According to DFT (r2SCAN), V₂ZnSn₂ (P3m1, no. 156) (remark: the magnetic order is undecided) has a site magnetic moment (max.) of 1.77 μ_B, a saturation magnetization of 0.09 T, a Fermi-level spin polarization magnitude of 13 % and a min(E_non-FM) − E_FM of -88 meV per magnetic atom.

At the r2SCAN+rVV10 level, Yb8CoBi3N3 (P4/mmm) shows a site magnetic moment (max.) of 1.69 μ_B, a saturation magnetization of 0.04 T, a Fermi-level spin polarization magnitude of 57 % and a min(E_non-FM) − E_FM of -9 meV per magnetic atom.

At the r2SCANh level, LiFe(SO4)F (C2/c) shows a site magnetic moment (max.) of 3.37 μ_B, a saturation magnetization of 0.00 T and a min(E_non-FM) − E_FM of -4 meV per magnetic atom.

According to DFT (r2SCAN), Ag(BF4)F (P4/n) has a site magnetic moment (max.) of 0.40 μ_B, a saturation magnetization of 0.00 T and a min(E_non-FM) − E_FM of -36 meV per magnetic atom.

According to DFT (r2SCAN), YFe₂GeC (Cmcm, no. 63) has a site magnetic moment (max.) of 1.99 μ_B, a saturation magnetization of 0.00 T, a Fermi-level spin polarization magnitude of 0.00 % and a min(E_non-FM) − E_FM of -183 meV per magnetic atom.

According to DFT (PBEsol), Li₈LuScTi₄Te₁₃ (P3m1, no. 156) (remark: the magnetic order is undecided) has a site magnetic moment (max.) of 0.84 μ_B, a saturation magnetization of 0.04 T, a Fermi-level spin polarization magnitude of 15 % and a min(E_non-FM) − E_FM of 0.0 meV per magnetic atom.

According to r2SCAN+U, La₂CuFeO₆ (R3̄, no. 148) has a site magnetic moment (max.) of 3.75 μ_B, a saturation magnetization of 0.30 T and a min(E_non-FM) − E_FM of 115 meV per magnetic atom.

At the DFT (r2SCAN) level, Mn3Pd (Pmmn) shows a site magnetic moment (max.) of 3.95 μ_B, a saturation magnetization of 0.00 T, a Fermi-level spin polarization magnitude of 0.00 % and a min(E_non-FM) − E_FM of -219 meV per magnetic atom.

At the DFT (r2SCAN) level, Ta2MoFe6 (P63/mmc) shows a site magnetic moment (max.) of 2.59 μ_B, a saturation magnetization of 1.37 T, a Fermi-level spin polarization magnitude of 21 % and a min(E_non-FM) − E_FM of 19 meV per magnetic atom.

As measured, FeSi (phase not stated) has a saturation moment per atom of 0.1 μB (5 K, disordered alloy, per Fe atom, magnetisation measurements). According to DFT (r2SCAN), iron monosilicide (P2₁/c, no. 14) has a site magnetic moment (max.) of 1.49 μ_B, a saturation magnetization of 0.00 T, a Fermi-level spin polarization magnitude of 0.00 % and a min(E_non-FM) − E_FM of -26 meV per magnetic atom.

According to DFT (r2SCAN), Co₆Rh₄Pd₉Sn (P4/mmm, no. 123) (remark: the magnetic order is undecided) has a site magnetic moment (max.) of 2.18 μ_B, a saturation magnetization of 0.00 T, a Fermi-level spin polarization magnitude of 0.00 % and a min(E_non-FM) − E_FM of -3 meV per magnetic atom.

According to DFT (r2SCAN), Sr₃CoNbN₄ (P2₁/c, no. 14) has a site magnetic moment (max.) of 1.59 μ_B, a saturation magnetization of 0.00 T and a min(E_non-FM) − E_FM of -7 meV per magnetic atom.

At the r2SCAN+U level, LiFeGa₄O₈ (P2/m, no. 10) shows a site magnetic moment (max.) of 3.92 μ_B, a saturation magnetization of 0.00 T and a min(E_non-FM) − E_FM of -144.4 meV per magnetic atom.

At the DFT (PBEsol) level, TcCo2Zn (I4/mmm) shows a site magnetic moment (max.) of 0.26 μ_B, a saturation magnetization of 0.15 T and a Fermi-level spin polarization magnitude of 16 %.

According to r2SCAN+rVV10, CoRuWTe₆ (P2₁, no. 4) (remark: the magnetic order is undecided) has a site magnetic moment (max.) of 1.26 μ_B, a saturation magnetization of 0.00 T, a Fermi-level spin polarization magnitude of 0.00 % and a min(E_non-FM) − E_FM of 0.0 meV per magnetic atom.

According to DFT (r2SCAN), Fe₂Ge (Pbcm, no. 57) has a site magnetic moment (max.) of 2.79 μ_B, a saturation magnetization of 1.53 T, a Fermi-level spin polarization magnitude of 58 % and a min(E_non-FM) − E_FM of 26.1 meV per magnetic atom.

According to DFT (r2SCAN), Ti₅Hg (Pmmn, no. 59) (remark: the magnetic order is undecided) has a site magnetic moment (max.) of 0.60 μ_B, a saturation magnetization of 0.00 T and a Fermi-level spin polarization magnitude of 0.00 %.

According to r2SCAN+U, MnRhZrO₅ (P2₁/c, no. 14) has a site magnetic moment (max.) of 3.27 μ_B, a saturation magnetization of 0.00 T and a min(E_non-FM) − E_FM of -13 meV per magnetic atom.

At the DFT (r2SCAN) level, Fe₃Ga₄Ge₃ (Im3̄m, no. 229) shows a site magnetic moment (max.) of 1.80 μ_B, a saturation magnetization of 0.00 T, a Fermi-level spin polarization magnitude of 0.00 % and a min(E_non-FM) − E_FM of -15 meV per magnetic atom.

At the r2SCAN+U level, Cu₃NiO₄ (P1̄, no. 2) shows a site magnetic moment (max.) of 1.64 μ_B, a saturation magnetization of 0.00 T and a min(E_non-FM) − E_FM of -41 meV per magnetic atom.

In the lab, FeO(OH) (α (goethite), Pnma) shows an ordered moment of 4 μB (for Fe). In the lab, FeO(OH) (goethite, Pnma) shows a saturation magnetisation of 0.0025 T (weak parasitic ferromagnetism, approximate). According to r2SCAN+U+rVV10, ε-iron(III) oxide-hydroxide has a site magnetic moment (max.) of 3.93 μ_B, a saturation magnetization of 0.00 T and a min(E_non-FM) − E_FM of -190 meV per magnetic atom.

According to r2SCAN+rVV10, ordered NiSe₀.₅S₀.₅ (P6̄m2, no. 187) has a site magnetic moment (max.) of 1.16 μ_B, a saturation magnetization of 0.00 T and a min(E_non-FM) − E_FM of -213 meV per magnetic atom.

According to r2SCAN+U+rVV10, MnSnVO₆ (Pbcn, no. 60) (remark: the magnetic order is undecided) has a site magnetic moment (max.) of 4.03 μ_B and a min(E_non-FM) − E_FM of 0.0 meV per magnetic atom.

According to DFT (r2SCAN), Mn₃GeC (Cmcm, no. 63) has a site magnetic moment (max.) of 2.78 μ_B, a saturation magnetization of 0.00 T, a Fermi-level spin polarization magnitude of 0.00 % and a min(E_non-FM) − E_FM of -21.6 meV per magnetic atom.